Simulation summary

| crystal | case | theory | remark | Hill average of the bulk modulus, KH [GPa] | GH [GPa] |
|---|---|---|---|---|---|
| polar orthorhombic (Pca21) Hf0.5Zr0.5O2 with Eu on 12.5% of the cation sites and compensating vacancies on 3.12% of the O sites | stress-free, one quasi-random Hf14Zr14Eu4O62 cell | DFT (PBEsol) | not checked against measurements | 198 | 84 |
| cation-codoped polar orthorhombic ZrO2 containing La (12.5% of cation sites) and W (6.25% of cation sites) | cell and ions relaxed to zero stress, single Zr26La4W2O64 SQS cell | HSE06 hybrid DFT | not checked against measurements | 142 | 72 |
| polar Pca2₁ ZrO2 with anion-site C at 1.56% and charge-compensating O vacancies at 1.56% of the O sites | fully relaxed Zr32CO62 supercell | HSE06 hybrid DFT | not checked against measurements | 212 | 101 |
| ZrO2:Al,H (P21/c monoclinic) with 3.12% cation-site Al and 1.56% anion-site H | cell and ions relaxed to zero stress, single Zr31AlO63H SQS cell | r2SCAN+rVV10 | not checked against measurements | 177 | 86 |
| monoclinic P21/c structure of HfO2 doped with lanthanum on 12.5% of the cation sites, compensated by vacancies on 3.12% of the O sites, the dopants filling adjacent cation planes in turn normal to the a axis of the polar phase | fully relaxed Hf28La4O62 supercell | r2SCAN+rVV10 | not checked against measurements | 193 | 84 |
| polar orthorhombic (Pca21) ZrO2 with Mg on 3.12% of the cation sites, compensating vacancies on 1.56% of the O sites and uncompensated vacancies on 3.12% of the O sites | stress-free, one quasi-random Zr31MgO61 cell | r2SCAN+rVV10 | not checked against measurements | 198 | 96 |
| cation-codoped polar orthorhombic HfO2 containing Ca (6.25% of cation sites) and Nb (12.5% of cation sites) | cell and ions relaxed to zero stress, single Hf26Nb4Ca2O64 SQS cell | r2SCAN+rVV10 | not checked against measurements | 212 | 105 |
| t-phase Hf0.5Zr0.5O2 (P42/nmc) doped with 3.12% Sc (cation-site basis) and 1.56% H (anion-site basis) | cell and ions relaxed to zero stress, single Zr16Hf15ScO63H SQS cell | r2SCAN+rVV10 | not checked against measurements | 198 | 73 |
| ZrO2:Eu (Pca2₁, 6.25% cation-site substitution, 1.56% of O sites vacant for charge balance) | cell and ions relaxed to zero stress, single Zr30Eu2O63 SQS cell | DFT-LDA | not checked against measurements | 222 | 94 |
| tetragonal P42/nmc Hf0.75Zr0.25O2 with Mg substituting 6.25% of the cation sites and charge-compensating vacancies on 3.12% of the O sites | cell and ions relaxed to zero stress, single Hf23Zr7Mg2O62 SQS cell | r2SCAN+rVV10 | not checked against measurements; the tetragonal cell is distorted, and is tetragonal only on average | 182 | 78 |
| polar orthorhombic (Pca21) Hf0.5Zr0.5O2 with Y on 9.38% of the cation sites and V on 9.38% of the cation sites | stress-free, one quasi-random Hf13Zr13Y3V3O64 cell | DFT (PBEsol) | not checked against measurements; the polar phase is strongly distorted; uncertain, as one strain is very soft | 132 | 47 |
| Hf0.75Zr0.25O2 in the tetragonal P42/nmc phase with 3.12% titanium substitution on the cation sublattice | cell and ions relaxed to zero stress, single Hf23Zr8TiO64 SQS cell | r2SCAN+rVV10 | not checked against measurements | 198 | 56 |